CrCuS4Zr (P2/m, No. 10) by DFT (r2SCAN) => EFG tensor eigenvalue V_zz for Cu 0.77 ×10²¹ V/m², asymmetry parameter of the electric field gradient at Cu 0.35, magnitude of e²qQ/h at the Cu site 4.10 MHz, highest ν_NQR(Cu) 2.09 MHz, EFG tensor eigenvalue V_zz for Cr -1.31 ×10²¹ V/m², asymmetry parameter of the electric field gradient at Cr 0.81
Fe7O8 (P-1, No. 2) by r2SCAN+U => elastic constant C45 2.1 GPa, elastic constant C46 3.2 GPa, elastic constant C56 6.2 GPa
NaLi2AsS4 (I-42m) by DFT (r2SCAN) => As 4s orbital occupancy per atom 1.4, DOS-weighted average of E − E_VBM over occupied As 4s states -12.53 eV, As 4p orbital occupancy per atom 2.7, S 3p orbital occupancy per atom 4.8, DOS-weighted average of E − E_VBM over occupied S 3p states -1.64 eV
CuO24P6Sb3 (R3, No. 146) by r2SCAN shifted to the HSE06 gap => refractive index extrapolated to infinite wavelength 1.73, electronic contribution to the dielectric constant 2.99, n at 589 nm 1.80, long-wavelength birefringence 0.011, birefringence (λ = 589 nm) 0.012, Abbe number (ν_d) 9.5